1. parallel bilayer of GaSe-type InS on ZrSe2 in AbC CaaC stacking, sites lettered from the bottom, anions in capitals, strained to a common lattice: LDA (remark: not checked against measurements) energy relative to AbC AbbA stacking 80.73 meV per unit cell, interlayer spacing between the facing atomic planes 3.508 Å, electrostatic potential step (vacuum above minus below) 115.1 mV